At the r²SCAN+rVV10 with HSE06 band edges level, orthorhombic Y$_3$Ge$_4$(001) on cubic SrS(100) (remark: this method failed a lab check: a barrier's change between two metals on one substrate) shows a φ$_{Bn}$ of 0.277 eV and a φ$_{Bp}$ of 3.14 eV.
According to r²SCAN+rVV10 with HSE06 band edges, cubic RuAl(110) on rhombohedral Ag$_3$AsSe$_3$(11$\bar{2}$0) (remark: this method failed a lab check: a barrier's change between two metals on one substrate) has a φ$_{Bn}$ of 0.980 eV and a φ$_{Bp}$ of 0.367 eV.
According to r²SCAN+rVV10 with HSE06 band edges, P63/mmc Cd(10-10) on F-43m BAs(110) (remark: this method failed a lab check: a barrier's change between two metals on one substrate) has a φ$_{Bn}$ of 1.44 eV and a φ$_{Bp}$ of 0.314 eV.
At the r²SCAN with HSE06 band edges level, the Ta/InAs(001) interface (remark: this method failed a lab check: a barrier's change between two contacts on one III–V crystal; this method failed a lab check: a barrier's change between two nitrides or other such compounds on Si or Ge) shows a φ$_{Bn}$ of -0.473 eV and a φ$_{Bp}$ of 0.723 eV.